* InGaZnO4 quenched into the amorphous state at 3 K ps⁻¹, H atom (neighbours In at 1.84 Å (which has 3 O), In at 1.96 Å (5 O); nearest O at 2.65 and 2.68 Å) at an O vacancy holding two H (charge +2; as one H on metal and a hydroxyl; the missing O was bonded to 2 In and 1 Zn; nearest metals In at 2.1 Å, Zn at 2.1 Å, In at 2.2 Å, Ga at 2.9 Å and Zn at 3.4 Å): r2SCAN (remark: such values missed their lab check, which had only other elements; a learned potential made the glass) quadrupolar coupling C_Q(²H) 0.060 MHz, electric-field-gradient (EFG) asymmetry η 0.23